Computed values

[r2SCAN+rVV10] bilayer GaNH3F3: gap between the layers' outermost nuclei = 1.54 Å
[r2SCAN+rVV10] BL Mg3Si2O5(OH)4 (SG #185): gap between the layers' outermost nuclei = 2.12 Å